DFT results

Calculations on a neutral W vacancy defect (VW) in WTl2Cl6 [No. 225] (vs. pure elements, 36 atoms/cell) with LDA yield a defect formation energy of 1.6 eV.

With AM05, we obtain for a neutral Ti vacancy defect (VTi) in a sheet of TiSTe (supercell of 36 atoms at an in-plane biaxial strain of +3%, chemical potentials of the pure elements) (remark: doubtful: it includes the strain energy of another functional's geometry) a defect formation energy of 3.9 eV.

With PBEsol+D3(BJ), we obtain for a neutral As interstitial (As(i)) in Al2Ga2P3As [No. 6] (vs. pure elements, 32 atoms/cell) (remark: doubtful: it includes the strain energy of another functional's geometry) a defect formation energy of 3.5 eV.

With PBE, we obtain for a neutral Mg vacancy defect (VMg) in chalcopyrite MgSiN2 (vs. pure elements, 32 atoms/cell) (remark: doubtful: it includes the strain energy of another functional's geometry) a defect formation energy of 5.6 eV.

Calculations on a neutral Sb vacancy defect (VSb) (next to 2 Ga and 2 In) in ordered In0.5Ga0.5Sb [No. 1] (vs. pure elements, 36 atoms/cell) with SevenNet-0 (machine-learned potential) yield a defect formation energy of 1.5 eV.

With LDA, we obtain for a neutral S vacancy defect (VS) in a sheet of WS2 (supercell size: 36 atoms, chemical potential limit: W-rich) (remark: doubtful: it includes the strain energy of another functional's geometry) a defect formation energy of 1.8 eV.

Calculations on a neutral Cu-on-Al antisite defect (CuAl) (next to 3 Al, 3 Cu, 1 Ir and 4 Mo) in Al3CuIrMo3 [No. 156] (vs. pure elements, 32 atoms/cell) with PET-OMat-S (machine-learned potential) yield a defect formation energy of 0.9 eV.

Calculations on a neutral O vacancy defect (VO) (4-fold site) in La2O3 [No. 12] (biaxially strained by -2.4% in the (10-10) plane, supercell of 30 atoms, oxygen-rich) with r2SCAN yield a defect formation energy of 6.9 eV.

With MACE-MPA-0 (machine-learned potential), we obtain for a neutral O vacancy defect (VO) (4-fold site) in ordered In0.5Al1.5O3 [No. 146] (vs. pure elements, 40 atoms/cell) a defect formation energy of 5.5 eV.

Calculations on a neutral O vacancy defect (VO) in alpha-PbO (supercell size: 32 atoms, chemical potential limit: O-rich) with MACE-MPA-0 (machine-learned potential) (remark: doubtful: it includes the strain energy of another functional's geometry) yield a defect formation energy of 3.5 eV.

Calculations on a neutral Si vacancy (next to 2 Ge, 2 Si and 8 Ti) in Ti4Si3Ge [Fmmm] (32-atom cell, from the pure elements) with PBEsol yield a defect formation energy of 2.2 eV.

Calculations on a neutral Ge interstitial (Ge(i)) in ordered Ge0.375Si0.625 [No. 156] (supercell size: 32 atoms, chemical potential limit: Si-rich) with r2SCAN (remark: doubtful: it includes the strain energy of another functional's geometry) yield a defect formation energy of 3.3 eV.

With PBEsol, we obtain for a neutral O interstitial defect (O(i)) in Cr2CGe MAX phase [No. 194] (vs. pure elements, 32 atoms/cell) a defect formation energy of -0.2 eV.

With PBE, we obtain for a neutral Al interstitial in Al3AsSb2 [P3m1] (36-atom cell, from the pure elements) (remark: doubtful: it includes the strain energy of another functional's geometry) a defect formation energy of 2.3 eV.

Calculations on a neutral Zr vacancy defect (VZr) in ZrO2 [No. 62] (supercell size: 24 atoms, chemical potential limit: O-rich) with PBEsol yield a defect formation energy of 7.7 eV.

Calculations on a neutral Sb vacancy defect (VSb) (site 3 of 3) in BiSb3SeTe5 [No. 8] (vs. pure elements, 30 atoms/cell) with PET-MAD-S 1.6+D3(BJ) (machine-learned potential) yield a defect formation energy of 1.7 eV.

Calculations on a neutral Ca-on-Mg antisite in CaMg3O8 [R-3] (24-atom cell, from the pure elements) with LDA yield a defect formation energy of -0.3 eV.

With PET-OMAD-S (machine-learned potential), we obtain for a neutral Sn vacancy defect (VSn) (3-fold site) in Sn4As3 [No. 166] (supercell size: 28 atoms, chemical potential limit: Sn-rich) a defect formation energy of 1.1 eV.

Calculations on a neutral Mg vacancy defect (VMg) (6-fold site) in Mg2Ca [No. 194] (supercell size: 36 atoms, chemical potential limit: Mg-rich) with r2SCAN (remark: doubtful) yield a defect formation energy of 1.1 eV.

With PBE, we obtain for a neutral W vacancy defect (VW) in WGeSi [No. 107] (vs. pure elements, 27 atoms/cell) (remark: doubtful: it includes the strain energy of another functional's geometry) a defect formation energy of 2.0 eV.

Calculations on a neutral Li interstitial defect (Li(i)) in Zn2SiO4 phase II (vs. pure elements, 28 atoms/cell) with WC yield a defect formation energy of 0.6 eV.

Calculations on a neutral Sn-on-Co antisite in La3Co4Sn13 [Pm-3n] (40-atom cell, from the pure elements) with LAK (remark: doubtful: it includes the strain energy of another functional's geometry) yield a defect formation energy of 3.5 eV.

Calculations on a neutral Li vacancy defect (VLi) (next to 4 Ag and 4 Li) in AlAgLi2 [No. 216] (vs. pure elements, 32 atoms/cell) with LDA (remark: doubtful: it includes the strain energy of another functional's geometry) yield a defect formation energy of 1.6 eV.

With PBEsol, we obtain for a neutral H interstitial in Ba3Zr2O7 [I4/mmm] (24-atom cell, from the pure elements) a defect formation energy of 1.6 eV.